Task: estimate the DFT-PBEsol result for the (11-20) surface plane of nickel beryllium phosphide Ni4Be4P [R3m] (no spin).
Answer: work function 5.0 eV

Q: What does DFT-r2SCAN give for the (101) surface plane of intermetallic Ag2Hg [Immm]?
A: The work function is 4.5 eV.

Task: estimate the DFT-r2SCAN result for the (100) surface plane of nickel palladium oxide NiPd3O8 [C2/m] (no spin).
Answer: work function 7.6 eV

Task: estimate the DFT-r2SCAN result for the (112) surface plane of zirconium tantalum boride ZrTaB4 [Immm].
Answer: work function 4.3 eV